r²SCAN run on Hg3S2Te (Cc), (010) surface plane, 19.4 Å film finished: ionization potential (IP) = 5.39 eV
LDA run on hcp Ba, (10-10) surface plane, 3.8 Å film finished: surface formation energy = 0.48 J m⁻²
r²SCAN+SOC run on PdSe2 (Pa-3), Bi substituting for Pd, 1 in 8 finished: substitutional energy = 1.12 eV
MACE-MPA-0 (machine-learned potential) run on ZnIrSr2 (R3m), neutral vacancy on the Ir sublattice, 28-atom cell, from the pure elements finished: E_form = 0.71 eV
PBEsol run on HgCdMg2Te4 (I-4) finished: E_form = -0.53 eV per atom
r²SCAN+D3(BJ) run on TiZrSe2Te2 (P2/m), two-dimensional structure, 1 layer finished: work function φ = 5.11 eV
TASK run on NiRuTi2Sb2 (I-42d) finished: electron effective mass = 0.98 m₀
HISS+SOC run on AcCsTe2 (R-3m) finished: calculated band-gap energy = 2.43 eV